DFT results

copper (Cu) in Fm-3m, Pd solute atom at the (111) surface, unreconstructed stepped (332) surface, 11.7 Å wide terraces, close-packed B steps with triangular microfacets, one step-edge Cu replaced by Pd every 7.6 Å along the edge by PBEsol => height h above the ideal (unrelaxed) step edge -0.02 angstrom, lateral offset from the unrelaxed step edge toward the lower terrace -0.02 angstrom, minimum Pd-Cu distance 2.53 angstrom